DFT results

OFR2 predicts that Al₂Ga₂As₃Sb in Amm2 has a formation energy of -0.37 eV per atom. PET-OMat-S+D3(BJ) (machine-learned potential) gives RbKAu₂C₄ in I4/mmm a formation energy of 0.22 eV per atom.